Calculated properties

We ran PET-OMat-S (machine-learned potential) on the neutral V_Ni defect (next to 2 Ag and 10 Ni) in cubic Ni7Ag in Fm-3m (Ni-rich case, periodic cell with 32 atoms) and found that its formation energy is 1.2 eV. When the neutral V_O defect in trigonal CaSbAsO6 in P312 (relative to the pure elements, supercell of 27 atoms) is calculated with revTPSS (remark: doubtful: it includes the strain energy of another functional's geometry), the formation energy is 3.5 eV.